crystal	space group	functional	bandwidth of hyperbolic dispersion [eV]	average imaginary part of the interband relative permittivity (800–2500 nm)
Ti₃WIr₂	P4/mmm, no. 123	r2SCAN	0.00	46
CaCu₃Al₂	P6/mmm, no. 191	r2SCAN	0.00	31
Mg3Ag3Al2	Immm	r2SCAN	0.00	53
Sr₂IrCuAl₄	Amm2, no. 38	r2SCAN	0.00	35
La₆SiSb₂Se₃	C2/m, no. 12	r2SCAN+rVV10	0.00	3.1
Mg₄ZrTa₃N₈	R3̄m, no. 166	r2SCAN	0.75	2.6
ScNiZn₄	Pmma, no. 51	r2SCAN	0.00	42
MgZrTi2	P4mm	r2SCAN	0.00	46
La₂Mg₄PdCu	Amm2, no. 38	r2SCAN	0.00	39
Y₃Ir₂PtZn₃	P6̄2m, no. 189	r2SCAN	0.00	45
Ba3Ag4In4	Immm	r2SCAN	0.00	37
Mg₂Pt₃Al	P3̄m1, no. 164	r2SCAN	0.00	13
La₃Ag₄In₂	C2/m, no. 12	r2SCAN	0.00	39
CaLa₂Bi₉	P4/mmm, no. 123	r2SCAN+rVV10	0.00	43
SrRu₂Ga₂C	P4/mmm, no. 123	r2SCAN	0.00	28
CaAg₂Sn	Pmmn, no. 59	r2SCAN	0.00	26